Computed values

Q: What does HSE06 hybrid DFT give for interstitial B (B_i) in amorphous Y–O (40 at.% Y and 60 at.% O) (remark: this method failed its lab check; a learned potential made the glass)?
A: The standard deviation over sites of the transition level above valence band (+3/+1) is 0.37 eV.